Crystal  Symmetry  Theory  Depth of Ce³⁺'s 5d level below the conduction band [eV]
elpasolite Rb2NaYF6  Fm-3m  PBEsol, at the excited state's structure  0.95